Computed values

MgScAu2 in P63/mmc by optPBE-vdW → DOS near E$_F$ (about ±0.2 eV) 0.667 states/eV per atom
monoclinic Zn$_2$MgO$_3$(010) surface in Cc, #9, 9.6 Å slab by PBEsol → valence band maximum below the vacuum level 5.63 eV
tetragonal AlFeLa$_2$O$_6$ in I4/m, #87 by PBEsol (remark: not the ground state) → computed gap between the highest occupied and lowest unoccupied levels 0.326 eV
L12 Ni3Sn in Pm-3m, V substituting for Sn, 1 in 8 by r2SCAN → substitutional energy -0.27 eV
orthorhombic MoSeTe in Imm2, #44, Bi-on-Se substitution (site 2 of 2), 1-in-8 replacement by BEEF-vdW (remark: doubtful: the moment doesn't fit the electron count, so bands are partly filled on this k-mesh) → total magnetic moment per cell 0.745 Bohr magnetons, largest atomic spin magnetic moment 0.139 Bohr magnetons
rhombohedral ZnV$_2$N in R$\bar{3}$m, #166, neutral vanadium-on-Zn antisite defect, 28-atom supercell, referenced to the pure elements by WC (remark: doubtful: it includes the strain energy of another functional's geometry) → ΔE$_f$ 0.05 eV
tetragonal GaInZnRh$_4$Ti in I$\bar{4}$m2, #119 by PBEsol → DOS near E$_F$ (about ±0.4 eV) 0.386 states/eV per atom, ΔH$_{mix}$ relative to TiRh$_4$Zn$_2$Ga (P4/mmm) and TiRh$_4$In$_2$Ga (P4/mmm) 2.043 meV per atom
Na2ZnPH in P21/m by r²SCAN+D3(BJ)-ATM → CBM effective mass 0.55 m₀
MgZnO2 in Pmc21 by r²SCAN+D3(BJ) → computed largest energy gap near the Fermi level 2.159 eV, computed gap between the highest occupied and lowest unoccupied levels 2.159 eV; vs measured: Mg0.5Zn0.5O (alloy): band gap 4.5 eV (film)
tetragonal ZnPt$_2$Sc in P4/mmm, #123 by PBEsol → DOS near E$_F$ (about ±0.4 eV) 0.271 states/eV per atom
trigonal Bi$_{12}$Sn$_3$S$_{19}$Cl$_2$ in P31m, #157, distant dopant pair by LAK (remark: doubtful: it includes the strain energy of another functional's geometry) → energy of the pair relative to the two isolated defects 0.187 eV
cubic BiCu$_6$O$_8$ in Fm$\bar{3}$m, #225 by HSE06 → DOS near E$_F$ (about ±0.4 eV) 0.423 states/eV per atom
hexagonal Bi$_2$GaZr$_6$(10$\bar{1}$0) surface in P$\bar{6}$2m, #189, 13.3 Å slab by HSE06 → computed bandgap 0.00 eV
rhombohedral SnIn$_2$SrO$_6$ in R3, #146, neutral In-on-Sn antisite defect, 40-atom supercell, referenced to the pure elements by SevenNet-l3i5 (machine-learned potential) → ΔE$_f$ 1.37 eV
D022 niobium trialuminide, Ca-on-Nb substitution, 1-in-9 replacement by r2SCAN → DOS near E$_F$ (about ±0.4 eV) 0.199 states/eV per atom
trigonal Ag$_3$AuPt$_2$(0001) surface in P$\bar{3}$m1, #164, 7.1 Å slab by GAM (remark: doubtful: it includes the strain energy of another functional's geometry) → surface energy σ 0.66 J m-2
rhombohedral NiCo$_3$Fe$_3$(11$\bar{2}$0) surface in R3m, #160, 4.9 Å slab by r2SCAN → electron work function 4.22 eV
monoclinic Ni$_8$ScP$_2$(001) surface in C2/m, #12, 6.7 Å slab by r2SCAN → surface energy σ 2.05 J m-2
rhombohedral Al$_2$GaPt$_4$Y in R$\bar{3}$m, #166 by PBEsol → DOS near E$_F$ (about ±0.4 eV) 0.245 states/eV per atom
rhombohedral SbAsP$_6$ in R3, #146 by PBEsol (remark: doubtful) → CBM effective mass 0.25 m₀
monoclinic Sn$_4$ZrS$_{10}$ in C2/m, #12, nanosheet, 2-layer-thick film by rev-vdW-DF2 → conduction band minimum below the vacuum level 5.91 eV
chalcopyrite copper aluminum disulfide in I$\bar{4}$2d, #122 by WC (remark: doubtful: it includes the strain energy of another functional's geometry) → heat of formation -0.85 eV per atom
tetragonal RhIr$_2$Fe(100) surface in I4/mmm, #139, 5.7 Å slab by TM → magnetic moment per atom 0.89 Bohr magnetons per atom
4Hb-tantalum diselenide in P6$_3$/mmc, #194 by r²SCAN+D3(BJ)-ATM → DOS near E$_F$ (about ±0.4 eV) 0.530 states/eV per atom
monoclinic Ag$_4$Rb$_2$S$_3$ in C2/m, #12, Br-on-S substitution (site 3 of 3), 1-in-12 replacement by PET-OMat-S+D3(BJ) (machine-learned potential) → substitutional energy -0.41 eV
trigonal Zn$_2$CdS$_3$(10$\bar{1}$0) surface in P31m, #157, 17.5 Å slab by SG4 → valence band maximum below the vacuum level 5.76 eV
monoclinic ordered Sb$_2$S$_{1.5}$Te$_{1.5}$ in P2/m, #10, nanosheet, layer count 1 by rVV10 → conduction band minimum below the vacuum level 5.14 eV
triclinic HgIn$_7$P$_4$As$_4$ in P1, #1, distant dopant pair by PBEsol → computed gap between the highest occupied and lowest unoccupied levels 0.000 eV
hexagonal ordered InSe$_{0.5}$S$_{0.5}$ in P6$_3$mc, #186, nanosheet, 2-layer-thick film by r²SCAN+D3(BJ) → conduction band minimum below the vacuum level 4.37 eV
tetragonal Al$_3$Cu$_2$Ir in P4/mmm, #123, neutral Al-on-Cu antisite defect, 24-atom supercell, referenced to the pure elements by BLYP (remark: doubtful: it includes the strain energy of another functional's geometry) → ΔE$_f$ 1.41 eV
orthorhombic Rh$_5$Sr$_2$Ge$_4$ in Fmmm, #69, neutral vacant Rh site (site 3 of 3), 33-atom supercell, referenced to the pure elements by MACE-MPA-0 (machine-learned potential) → ΔE$_f$ 1.31 eV
GdCuCd in P-62m, (10-10) surface, 19.2 Å film by HSE03 (remark: doubtful: it includes the strain energy of another functional's geometry) → surface energy σ 1.27 J m-2